Task: estimate the DFT-r2SCAN result for phosphorus substitution for arsenic at the TiN(001)/In0.5Ga0.5As(001) interface (0.72×10¹⁴/cm²) (remark: the Fermi level reaches a band edge; an idealized interface; this method failed its lab check on Si and Ge).
Answer: ΔΦ_Bn (doped − undoped) 0.01 eV

Q: What does DFT-r2SCAN give for Al_Si substitutional impurity at the ZrSi2(010)∥Si(001) interface (0.42×10¹⁴/cm²) (remark: an idealized interface; this method failed its lab check)?
A: The ΔΦ_Bn (doped − undoped) is 0.02 eV.

Q: What does DFT-HSE06 give for Sn in place of Si at the interface of NiSi(212) on Si(001) (1.69×10¹⁴ per cm²) (remark: an idealized interface; the same calculation in r2SCAN failed its lab check)?
A: The ΔΦ_Bn (doped − undoped) is -0.06 eV.

Q: What does DFT-HSE06 give for Bi in place of Si at the interface of MoSi2(110) on Si(111) (1.95×10¹⁴ per cm²) (remark: a lone dopant may differ; an idealized interface; the same calculation in r2SCAN failed its lab check)?
A: The ΔΦ_Bn (doped − undoped) is -0.16 eV.

Task: estimate the DFT-r2SCAN result for interstitial O at the type-A CoSi2(111)/Si(111) interface (0.65×10¹⁴/cm²) (remark: an idealized interface; this method failed its lab check).
Answer: ΔΦ_Bn (doped − undoped) -0.04 eV

Q: What does DFT-HSE06 give for Te in place of Si at the interface of MoSi2(110) on Si(111) (1.95×10¹⁴ per cm²) (remark: a lone dopant may differ; an idealized interface; the same calculation in r2SCAN failed its lab check)?
A: The ΔΦ_Bn (doped − undoped) is -0.12 eV.

Q: What does DFT-HSE06 give for Sb_Si substitutional impurity at the WSi2(110)∥Si(001) interface (1.12×10¹⁴/cm²) (remark: a nearly equal site gives another shift; an idealized interface; the same calculation in r2SCAN failed its lab check)?
A: The ΔΦ_Bn (doped − undoped) is -0.20 eV.

Task: estimate the DFT-HSE06 result for selenium impurity on the arsenic site at the Al(001)/GaAs(001) interface, arsenic-terminated (1.56×10¹⁴/cm²) (remark: an idealized interface; the same calculation in r2SCAN failed its lab check on Si and Ge).
Answer: ΔΦ_Bn (doped − undoped) -0.36 eV

Task: estimate the DFT-r2SCAN result for P_Si at the TiN(001)/Si(001) interface (1.35×10¹⁴/cm²) (remark: an idealized interface; this method failed its lab check).
Answer: ΔΦ_Bn (doped − undoped) -0.27 eV

Task: estimate the DFT-r2SCAN result for Sb_Si substitutional impurity at the MoSi2(110)∥Si(001) interface (0.56×10¹⁴/cm²) (remark: an idealized interface; this method failed its lab check).
Answer: ΔΦ_Bn (doped − undoped) -0.05 eV

Task: estimate the DFT-r2SCAN result for Ge_Si substitutional impurity at the ScSi(010)∥Si(001) interface (1.69×10¹⁴/cm²) (remark: the Fermi level reaches a band edge; an idealized interface; this method failed its lab check).
Answer: ΔΦ_Bn (doped − undoped) 0.00 eV